DFT results

According to HSE06, Ac2Lu2Te5S in Cm (-2.4% biaxial strain in the (010) plane) has a volume of 32 Å3/atom.

According to r2SCAN, Ti₄Si₃Pd in P4/mmm, No. 123 has a volume of 15 Å3/atom.